[rev-vdW-DF2//r2SCAN+rVV10] clean Cu(111), reaction SiH3(NSi2H6) → SiH3* + NSi2H6* at a full inhibitor layer of butanethiol (bound by BuSH → C4H9S* + ½ H2; 6.1 per nm²), less one molecule per cell,, A = 1.48 nm² per cell (remark: not checked against measurements; from a constrained structure, not a true saddle; the inhibitors move aside, over an unknown barrier): transition-state energy relative to the separated reactants = 1.92 eV, E_TS − E_IS, with the adsorbed state as initial state (IS) = 2.34 eV, change in transition-state energy due to the inhibitor (inhibited − uninhibited, most favorable site on each) = 1.67 eV
[ωB97M-V//r2SCAN+rVV10] amorphous HfO2 with 6.7 OH per nm², reaction [C4H9S]* + Y(MeCp)3 → MeCp* + [C4H9S]Y(MeCp)2 (Y(MeCp)3 = tris(methylcyclopentadienyl)yttrium) at a full inhibitor layer of butanethiol (bound by BuSH + OH* → C4H9S* + H2O; 3.3 per nm²), 1.19 nm² cell (remark: not checked against measurements; from a constrained structure, not a true saddle; one patch of a glass that a learned potential made): transition-state energy relative to the separated reactants = 0.10 eV